Calculated properties

PBEsol on HSE06 geometries run on hexagonal GaN, manganese–cadmium complex (Mn_Ga–Cd_Ga), charge +1, spin 1, about Cs symmetry, nucleus: Ga with 4 N at 1.92 to 2.03 Å, 3.2 Å from the atom with the most spin, mean of 2 alike (remark: the isotropic part lacks core polarization) finished: isotropic ⁶⁹Ga hyperfine coupling a = 28.8 MHz, axial ⁶⁹Ga hyperfine coupling b (A∥ = a + 2b) = 2.56 MHz
PBEsol on HSE06 geometries run on beta-Ga2O3 (space group C2/m), C on O's site next to Fe on Ga's site, charge +3, spin 2, on the Ga site with 6 O at a mean 2.00 Å and the O site with 3 Ga at a mean 1.87 Å, about Cs symmetry, nucleus: Ga with 5 O at 1.88 to 2.03 Å, 3.52 Å from the atom with the most spin, mean of 2 alike (remark: the isotropic part lacks core polarization) finished: isotropic ⁶⁹Ga hyperfine coupling a = 13.9 MHz, axial ⁶⁹Ga hyperfine coupling b (A∥ = a + 2b) = 0.82 MHz